Computed values

1. Ni3PtBa2 in R-3m, uniaxially strained by +2% along [0001]: GGA-PBEsol volume per atom 18.1 A^3/atom
2. SiSn in F-43m, +0.75% biaxial strain in the (111) plane: GGA-PBEsol calculated bandgap energy 0.27 eV
3. Ga2AgS3I in Cm: PET-MAD-S 1.6 (machine-learned potential) volume per atom 24.7 A^3/atom
4. KTlO in C2/m, +1.6% uniaxial strain along [100]: r²SCAN electron band mass 0.42 m_e
5. ZnTiLa2Sb2O2 in P-4m2: GGA-PBEsol lowest zone-center optical phonon frequency (negative if imaginary) 65.70 1/cm
6. Al5N2P2As in I-4m2, on the lattice of Al5N2P2Sb: vdW-DF3-opt1 calculated bandgap energy 0.00 eV
7. ZrAu3NaTe4 in P-42m: Hartree-Fock (remark: doubtful: it includes the strain energy of another functional's geometry) total energy with respect to the P-43m-ordered phase 166.3 meV atom⁻¹
8. WNi3 in P21/m: r²SCAN average W-site bond length (12 nearest neighbors) 2.543 Å
9. NbCu3Al in Cmcm, +0.75% uniaxial strain along [001]: GGA-PBEsol volume per atom 13.3 A^3/atom
10. C18H14N2S4 in P21/c, +0.5% biaxial strain in the (100) plane: HSE06+D3(BJ) (remark: doubtful) electron band mass 2.95 m_e
11. scandium(III) selenide in Fddd, -1% isotropic strain within the (001) plane: r²SCAN volume per atom 24.0 A^3/atom
12. AsP3 in R3m, -1.5% isotropic strain within the (0001) plane: DFT-LDA DOS within ~0.2 eV of EF 0.189 states/eV per atom, average Fermi velocity 5.320 10⁵ m/s
13. MnAsSiO in Pmma: HSE (remark: not the ground state) calculated bandgap energy 0.00 eV
14. TaCoSe5 in Cmcm, +2.25% uniaxial strain along [100], other dimensions held: r2SCAN+rVV10 average nearest-neighbor distance 2.427 Å, minimum distance from Se to its nearest neighbors 2.353 Å, longest center-to-vertex distance in the Se coordination polyhedron 2.658 Å
15. Zn3FeO4 in Amm2, collinear up-up-down state: r2SCAN-L DOS within ~0.4 eV of EF 0.202 states/eV per atom, spin polarization near EF -27.85 %, max. atomic spin moment ms 3.539 μB, total energy with respect to the ferromagnetically initialised state -1.028 meV per Fe atom
16. VNbTaO6 in P42nm, no spin: rSCAN DOS within ~0.4 eV of EF 0.425 states/eV per atom